Computed values

| Compound | Space group | Method | Volume per atom [Å3/atom] |
|---|---|---|---|
| copper silicide CuSi<sub>2</sub> | P-3m1 | DFT-r2SCAN | 17 |
| GeAs<sub>2</sub>Se<sub>5</sub> | P1 | r2SCAN+rVV10 | 26 |
| strontium lanthanum iron oxide SrLa<sub>2</sub>Fe<sub>2</sub>O<sub>7</sub> | I4mm | r2SCAN+U | 13 |
| manganese vanadium oxide MnVO<sub>4</sub> | C2/c | r2SCAN+U | 12 |
| Ta<sub>3</sub>SiBi<sub>2</sub> | P4/nmm | r2SCAN+rVV10 | 22 |
| silver zinc scandium selenide AgZn<sub>3</sub>ScSe<sub>5</sub> | P3m1 | r2SCAN+rVV10 | 22 |
| intermetallic Y<sub>11</sub>Ni<sub>4</sub>In<sub>9</sub> | Cmmm | DFT-r2SCAN | 24 |
| Bi2CrSbS6 | P21/m | r2SCAN+rVV10 | 23 |